r²SCAN predicts that Ruddlesden-Popper Sr3Fe2O6 (space group I4/mmm) (+3% shear strain between [001] and [110]) (remark: not the ground state) has a density of states within about 0.4 eV of the Fermi energy of 0.165 states/eV per atom, a spin polarization near E_F of -50.45 %, a highest spin magnetic moment among all atomic sites of 3.730 μB, an elastic strain energy of 2.263 meV per atom and a τ of 1.744 GPa.
AM05 gives Co2NbV (space group P4/mmm, No. 123) a density of states within about 0.4 eV of the Fermi energy of 1.206 states/eV per atom.
HSE06 gives Nb6BiSb (space group Pm-3) a density of states within about 0.4 eV of the Fermi energy of 0.335 states/eV per atom.
WC gives In2SSiTe2 (space group Fmm2, No. 42) a density of states within about 0.4 eV of the Fermi energy of 0.433 states/eV per atom.
HSE06 gives MoTa10V (space group I4/mmm, No. 139) a density of states within about 0.4 eV of the Fermi energy of 0.998 states/eV per atom, a maximum phonon frequency at Γ (simulation cell) of 234.2 cm-1 and a ΔH_mix relative to Ta5V (P4/mmm) and Ta5Mo (P4/mmm) of -0.279 meV per atom.
HSE06 gives Ba2Zn3 (space group C2/m, No. 12) a density of states within about 0.4 eV of the Fermi energy of 0.599 states/eV per atom.
PBEsol predicts that TiGe3Te8 (space group P2) has a density of states within about 0.4 eV of the Fermi energy of 0.513 states/eV per atom, a VRH shear modulus G of 11.34 GPa, a Young's modulus (Voigt–Reuss–Hill average) of 31.19 GPa, a maximum phonon frequency at Γ (simulation cell) of 236.8 cm-1, an isotropic Poisson ratio (VRH) of 0.376 and a polycrystalline longitudinal sound velocity of 3.008 km s⁻¹.
r²SCAN gives IrPt10Rh (space group C2/m, No. 12) a density of states within about 0.4 eV of the Fermi energy of 1.445 states/eV per atom.
HSE06+D3(BJ) gives Se3Sn2 (space group C2/m, No. 12) a density of states within about 0.4 eV of the Fermi energy of 0.303 states/eV per atom.
rMS-RPBEl predicts that HfNbNi (space group P4/nmm) has a density of states within about 0.4 eV of the Fermi energy of 0.820 states/eV per atom.
PBEsol predicts that AuNiSn2 (space group P-3m1, No. 164) has a density of states within about 0.4 eV of the Fermi energy of 0.449 states/eV per atom, a maximum phonon frequency at Γ (simulation cell) of 229.6 cm-1 and a ΔH_mix relative to AuSn (P63/mmc) and NiSn (P63/mmc) of -21.07 meV per atom.
HSE06 predicts that Sc2TiPd3 (space group P2/m) has a density of states within about 0.4 eV of the Fermi energy of 0.561 states/eV per atom.